DFT results

Within r²SCAN, tetragonal FeCoPdNi(110) (P4mm, #99) (3.6-Å-thick slab) is found to have a work function of 4.7 eV. rhombohedral MgHfO3 (R-3, #148) was studied in r²SCAN, where its volume equals 11 Å³ per atom. The (010) surface of K2CuNbSe4 (Fddd) (13.4 Å film) was studied in GGA-PBEsol, where its ionization potential equals 4.6 eV. Within PET-MAD-S 1.6 (machine-learned potential), orthorhombic Cs2ZnSi (Cmcm, #63) is found to have a bulk modulus of 16 GPa. Neutral H in an interstitial position in cubic Ba4SrSn3O12 (Im-3m, #229) (40-atom supercell, referenced to the pure elements) was studied in r²SCAN, where its defect formation energy equals -1.6 eV. A neutral Nb vacancy in NbFe2 (Fd-3m) (24-atom cell, Fe-rich) was studied in HSE (remark: doubtful: it includes the strain energy of another functional's geometry), where its defect formation energy equals 3.3 eV. Neutral antisite Ti on the Sn sublattice in tetragonal TiAu2Sn (P4/mmm, #123) (32-atom supercell, referenced to the pure elements) was studied in HSE (remark: doubtful: it includes the strain energy of another functional's geometry), where its defect formation energy equals -0.1 eV. Cu at the Rh position (14-fold site) in tetragonal Ti2FeRh5B2 (P4/mbm, #127) (1-in-20 replacement) was studied in GGA-PBEsol, where its substitution energy equals 1.2 eV. Within r²SCAN, orthorhombic Ir2AgPt3Ni2Al8 (Amm2, #38) is found to have a mean distance from Ag to its 12 nearest neighbours of 2.740 Å. W substituting for Ta (site 4 of 5) in Ta7Mo (Pmmm) (1 in 28) was studied in HSE, where its substitution energy equals 0.0 eV. Within GGA-PBEsol, tetragonal CdHg2Zn2Se5 (I-4m2, #119) is found to have an energy of formation of -0.4 eV per atom. Within rev-vdW-DF2, monoclinic Hf2Mo3Si4(010) (P21/c, #14) (13.4-Å-thick slab) is found to have a density of states within about 0.2 eV of the Fermi level of 0.560 states/eV per atom. A neutral K-on-Rb antisite in RbKCd2As2 (P-3m1) (24-atom cell, from the pure elements) was studied in r²SCAN, where its defect formation energy equals 0.0 eV. Within GGA-PBEsol, a slab cut parallel to the (100) plane of HfAu4Ga (thickness ≈ 7 Å, indexed as {110} in the underlying tetragonal cell, Ag substituted for the outermost Au) is found to have a mean distance to the nearest neighbour of 2.796 Å, a height between the outermost atoms of 5.068 Å and a distance from a replaced site to the nearest atom of the rest of the film of 2.822 Å. Mn at the vanadium position (site 1 of 5) in monoclinic V11Ru (C2/m, #12) (1-in-22 replacement) was studied in HSE, where its density of states within about 0.4 eV of the Fermi level equals 0.868 states/eV per atom. monoclinic Ta6Nb(100) (C2/m, #12) (15.4-Å-thick slab) was studied in GGA-PBEsol, where its work function equals 4.1 eV.